Within HSE06@PBE, a 2D slab of Bi2Te3 is found to have a conduction band minimum below the vacuum level of 4.06 eV.

A sheet of InGaS2 (on the lattice of InGaSe2) was studied in PBEsol (remark: doubtful), where its conduction band minimum below the vacuum level equals 5.01 eV.

A sheet of Mo4S3O5 was studied in PBE0@PBE (remark: doubtful), where its conduction band minimum below the vacuum level equals 3.63 eV.

A sheet of GeSSe (+0.8% biaxial strain in its plane) was studied in RPBE+D3 (remark: doubtful), where its conduction band minimum below the vacuum level equals 5.45 eV.

A 2D slab of As4P3I3 was studied in HSE06@PBE (remark: doubtful), where its conduction band minimum below the vacuum level equals 4.99 eV.

Within PBEsol, a 2D slab of GaTe (at the lattice parameters of GaSe) is found to have a conduction band minimum below the vacuum level of 3.66 eV.

A 2D slab of HfSe2 was studied in PBEsol, where its conduction band minimum below the vacuum level equals 5.03 eV.

A sheet of Sb2SeTe2 (+1.5% uniaxial strain along a shortest lattice vector, other dimensions held) was studied in r2SCAN+D3(BJ) (remark: doubtful), where its conduction band minimum below the vacuum level equals 4.27 eV.

A 2D slab of InGaSe2 was studied in LDA (remark: doubtful), where its conduction band minimum below the vacuum level equals 4.52 eV.

Within r2SCAN+D4, a 2D slab of Sb2Se2Te (ΔL/L0 = +2.25% along the in-plane direction orthogonal to a shortest lattice vector, other dimensions clamped) is found to have a conduction band minimum below the vacuum level of 4.84 eV.

A 2D slab of MgPbO2 (in-plane εxx = εyy = +1.5%) was studied in PBEsol (remark: doubtful), where its conduction band minimum below the vacuum level equals 1.89 eV.

A sheet of SnBiSbTe4 was studied in HSE06@PBE, where its conduction band minimum below the vacuum level equals 4.25 eV.

Within LDA, a sheet of MoSe2 (-1% biaxial strain in its plane) is found to have a conduction band minimum below the vacuum level of 3.97 eV.

Within HSE06+D3(BJ), a 2D slab of In2Te3 (at the lattice parameters of Sb2Te3) is found to have a conduction band minimum below the vacuum level of 3.90 eV.

A 2D slab of HSnPO3 (uniaxial ΔL/L0 = +2.25% along the in-plane direction orthogonal to a shortest lattice vector) was studied in HSE06@PBE, where its conduction band minimum below the vacuum level equals 1.62 eV.

A sheet of GeBi2Se2Te2 was studied in r2SCAN (remark: doubtful), where its conduction band minimum below the vacuum level equals 4.46 eV.

A sheet of CoNiBr4 was studied in HSE06, where its conduction band minimum below the vacuum level equals 4.54 eV.

Within r2SCAN, a sheet of TlGaSSe (remark: doubtful) is found to have a conduction band minimum below the vacuum level of 4.19 eV.

Within PBEsol, a 2D slab of ZnO is found to have a conduction band minimum below the vacuum level of 3.45 eV.

Within r2SCAN, a 2D slab of MnTiCl6 is found to have a conduction band minimum below the vacuum level of 5.70 eV.

Within r2SCAN, a 2D slab of SnS2 is found to have a conduction band minimum below the vacuum level of 5.25 eV.

A 2D slab of Sn2SSe was studied in HSE03 (remark: doubtful: the k-points may have missed a band edge, or a crossing of bands), where its conduction band minimum below the vacuum level equals 3.16 eV.

Within PBE, a 2D slab of PbTiBr6 (uniaxial ε = +1.6% along the shortest lattice translation) is found to have a conduction band minimum below the vacuum level of 5.08 eV.

A 2D slab of Hf4TiSe10 (in-plane εxx = εyy = -1%) was studied in PBEsol, where its conduction band minimum below the vacuum level equals 5.33 eV.

Within PBEsol, a 2D slab of Sb2S3 is found to have a conduction band minimum below the vacuum level of 4.25 eV.

A 2D slab of WMoS4 (at the lattice parameters of WMoSe4) was studied in HSE06, where its conduction band minimum below the vacuum level equals 4.55 eV.

Within PBEsol+D3, a sheet of Sb2Te3 is found to have a conduction band minimum below the vacuum level of 4.31 eV.

A 2D slab of MoS3 (in-plane εxx = εyy = -0.5%) was studied in HSE06 (remark: doubtful: the cell may not be fully relaxed), where its conduction band minimum below the vacuum level equals 5.54 eV.

Within HSE06@PBE, a 2D slab of HfZrSe4 (in-plane εxx = εyy = +1%) is found to have a conduction band minimum below the vacuum level of 4.67 eV.

Within HSE06@PBE, a 2D slab of GeTe (in-plane εxx = εyy = -1.5%) is found to have a conduction band minimum below the vacuum level of 3.29 eV.

Within PW91, a 2D slab of AlBCO (remark: doubtful) is found to have a conduction band minimum below the vacuum level of 3.12 eV.

Within PBEsol, a sheet of GaS (-3% biaxial strain in its plane) is found to have a conduction band minimum below the vacuum level of 3.73 eV.